First-principles data

DFT-LDA gives As1 Cd1 Pt5 [P4/mmm] (lattice parameters set to Pt$_5$InAs values) a calculated VBM–CBM gap of 0.00 eV.

HSE06@PBE predicts that Hf1 O2 [P4$_2$/nmc] (under 10 GPa pressure) has a calculated VBM–CBM gap of 6.40 eV. When Hf1 O2 (phase not stated) at ambient pressure is measured, the band gap is 5.9 eV.